Compound; Functional; Remark; Refractive index at 633 nm
amorphous Si62N38 at 2.332 g/cm³; r2SCAN with HSE06's shift; "a learned potential made the glass; this method failed a lab check: refractive index"; 2.897
amorphous (Ga2O3)0.739(SiO2)0.261; r2SCAN with HSE06's shift; a learned potential made the glass; 1.821